Computed values

bixbyite indium(III) oxide [Ia-3, No. 206], Zn_{In}–Al_{In} center, charge 0, spin 1/2, on the In site with 6 O at a mean 2.18 Å and the In site with 6 O at a mean 2.19 Å, about C1 symmetry, nucleus: In with 6 O at 2.13 to 2.35 Å, 2.35 Å from the atom with the most spin by DFT-HSE06 (remark: a lower, rearranged state exists; the isotropic part lacks core polarization) → principal ¹¹⁵In hyperfine value (smallest in size) -36.8 MHz, principal ¹¹⁵In hyperfine value (middle in size) -38.3 MHz, principal ¹¹⁵In hyperfine value (largest in size) -44.0 MHz
InAlP2 (P-4m2) with Se on 1.56% of the P sites (3.4×10²⁰ cm⁻³), ordered alloy, periodic array of neutral dopants, at the undoped r2SCAN lattice, no spin-orbit coupling by LAK on r2SCAN geometries (remark: the same calculation in HSE06 missed its lab check) → optical effective mass along c (undoped host with as many electrons in rigid bands) 0.331 m_e, optical effective mass perpendicular to c (undoped host with as many electrons in rigid bands) 0.555 m_e
reaction MoO2Cl2* + SiH3* → MoO2Cl* + SiH3Cl* on Mo5Si3(110) by non-spin-polarized r2SCAN+rVV10//rev-vdW-DF2 (remark: the same calculation in rev-vdW-DF2 missed its lab check; these minima needn't be the lowest) → forward barrier from the local minimum just before the transition state 0.398 eV, reverse barrier from the local minimum just after the transition state 0.597 eV
beta-gallium(III) oxide, Sn_{Ga}–Al_{Ga} center, charge +1, on the Ga site with 6 O at 1.94 to 2.07 Å, atom: Sn with 6 O at 2.01 to 2.11 Å, part of the defect by PBEsol ΔSCF on r2SCAN geometries (remark: such values missed their lab check, which had only other elements) → core-level Sn 3d binding-energy shift (relative to Sn on Ga's site at charge +1) 0.03 eV